We ran PBEsol on Be3ZnSeTe3 (space group Pm) and found that its volume is 22.1 Å³ per atom.
We ran PET-MAD-S 1.6 (machine-learned potential) on Nb3WCN2 (space group Imm2) and found that its lowest optical phonon at the zone centre (negative if imaginary) is 86.72 cm⁻¹.
We ran B1WC on Mg2CdZnTe4 (space group Pmm2) and found that its calculated band gap is 2.32 eV.
We ran PBEsol on Zr2ZnIn (space group I4/mmm) and found that its lowest optical phonon at the zone centre (negative if imaginary) is 132.3 cm⁻¹, its resistivity from phonons at 300 K (in the basal plane) is 17.84 μΩ cm, its resistivity from phonons at 300 K (along c) is 45.48 μΩ cm, its electron-phonon coupling constant λ is 0.405 and its electrons' mean free path at 300 K is 5.769 nm.